At the RPBE//rev-vdW-DF2 level, the reaction CHNH* → CNH* + H* on Ru(0001) shows a barrier height from the adsorbed reactant to the transition state of 0.71 eV.
At the optB88-vdW//rev-vdW-DF2 level, the reaction AlH3(N(CH3)3)* → AlH2(N(CH3)3)* + H* on Mo(110) precovered with 5.3 Br per nm² (1.12 nm² cell) (remark: the same calculation in rev-vdW-DF2 missed its lab check on clean surfaces' barriers; the layer rearranges into a higher form than its reference, and a lower one may exist; it may split as it lands) shows a barrier height from the adsorbed reactant to the transition state of 0.24 eV.
At the r2SCAN+rVV10//rev-vdW-DF2 level, decomposition of adsorbed CF3CO to adsorbed CF3 and adsorbed CO on Rh(111) with 4.0 preadsorbed N atoms per nm² (1.01 nm² cell) (remark: the same calculation in rev-vdW-DF2 missed its lab check on clean surfaces' barriers; the slab's lower magnetic state isn't used) shows a barrier height from the adsorbed reactant to the transition state of 1.55 eV, an ETS − E(separately adsorbed products) of 2.43 eV and a ΔETS relative to the clean surface (gas-phase reference for both) of 0.40 eV.